DFT results

gas-phase reaction V(OEt)4 + H2O → V(OH)(OEt)3 + EtOH
functional: transition-state theory on ωB97M-V//PBE0-D3(BJ)
remark: not checked against measurements; the barrier from the reactants' complex may be much higher
log10 of the reaction frequency per molecule (s⁻¹) in 100 Pa of co-reactant at 200 °C: -0.9
log10 of the reaction frequency per molecule (s⁻¹) in 100 Pa of co-reactant at 300 °C: -0.5
log10 of the reaction frequency per molecule (s⁻¹) in 100 Pa of co-reactant at 400 °C: -0.2

otherwise clean Si(001)-(2×1) with one subsurface Sn atom directly below the reaction site, reaction Cl* + H* → HCl(g) (recombinative desorption) at neighbouring atoms of two dimers in one row (Si-Cl and Si-H), 2.36 nm² cell
functional: rev-vdW-DF2//r²SCAN+rVV10
remark: not checked against measurements
E_rxn to fully separated products: 2.19 eV